Compound  Symmetry  System  Functional  Remark  Isotropic ¹¹B hyperfine coupling constant [MHz]  ¹¹B anisotropic hyperfine constant b (A∥ = a + 2b) [MHz]  Boron-11 quadrupole coupling constant (QCC) [MHz]  N↑ − N↓ in the atom's Voronoi cell [electrons]
h-BN  #194  O substitutional on N neighboring a Si substitutional on B, at the measured lattice, charge -1, spin 1/2, about C1 symmetry, nucleus: B with 3 N at 1.42 to 1.46 Å, 2.58 Å from the atom with the most spin  PBEsol on HSE06 geometries  this charge is never the stable one  7.37  0.63  3.41  0.012